Simulation summary

Crystal & Space group & System & Functional & Remark & Surface energy σ [J m-2] \\
\hline
RhCd2Pb & Fm-3m & (311) face & r2SCAN & - & 0.13 \\
ordered Rb1.5Na0.5Te & Ibam & (010) face & r2SCAN & - & 0.17 \\
La2Mn2O3Se2 & I4/mmm & (102) face & r2SCAN & - & 0.87 \\
LaHS & P63/mmc & (10-11) surface & r2SCAN & - & 0.91 \\
Li4CoTeO6 & C2 & (22-1) face & r2SCAN & may be polar & 0.99 \\
TiMoAs2 & P-3m1 & (20-21) face & r2SCAN & - & 1.43 \\
Cu2B2TeS3 & C2 & (101) face & r2SCAN & - & 0.35 \\
Sc3AsTe3 & I4132 & (411) face & r2SCAN & - & 0.59 \\